DFT results

With DFT-PBEsol, we obtain for a Cl adatom on W(211) a closest W separation at the energetically most favourable adsorption site of 2.44 angstrom, a Δz from the clean surface's topmost atom, at the most stable binding site of 2.07 angstrom, a Bader charge in the most favourable adsorption site of -0.58 e and an unsigned Hirshfeld spin moment of the adatom in its ground-state adsorption site of 0.00 Bohr magnetons.